Calculated properties

At the r²SCAN level, LuMoO4Cl [P-1] shows a formation energy per atom of -2.70 eV per atom. At the PBEsol level, NaGeAs [R3m] shows a softest optical mode frequency at q = 0 (negative if unstable) of 100.4 cm⁻¹. According to r²SCAN, CsKAu2F8 [Imm2] (on the lattice of CsRbAu2F8) has a mean high-frequency relative permittivity of 2.424 and a long-wavelength index of refraction (isotropic average) of 1.557. According to HSE06, Ba2CN2BrI [Cm, no. 8] has a computed VBM–CBM gap of 4.91 eV. According to r2SCAN+D3(BJ), VOCl2Br [C2/m, no. 12] has a softest optical mode frequency at q = 0 (negative if unstable) of -427.2 cm⁻¹. According to SevenNet-0 (machine-learned potential), ScFe2In [Fm-3m] has a formation energy per atom of -0.05 eV per atom. At the LDA level, Sc4P3Se [Pm-3m, no. 221] (remark: without LO-TO splitting) shows a highest-frequency Γ mode without LO–TO splitting of 331 cm⁻¹. At the DD-r2SCANH+SOC level, ordered GaP0.6As0.4 [Cm, no. 8] (at 1 GPa) shows a computed lowest direct band-gap energy E_dir of 2.287 eV. When GaP0.6As0.4 (alloy, F-43m) is measured, the smallest direct gap is 2.16 eV (polycrystal, 1e+17 carriers per cm³, 300 K, electroreflectance).